## a-SiO2 with 4.1 surface OH sites per nm², band of the skeletal bend at CH bonded to two C and Ru (mixed with the bend of CH bonded to two C and Ru; skeletal bend at Ru bonded to five C and two O; one mode per cell) at the reacting site before the step O-H* + O-Ru(C5H5)* → (O)2Ru* + CpH (earlier: RuCp2 binds at O-H and loses Cp as CpH), 1.5 nm² cell
PBEsol results
remark: not checked against measurements; one small patch, and a learned potential made the glass; rough, from few k-points
I_IR per cell (in-plane, x + y): 3.0 km/mol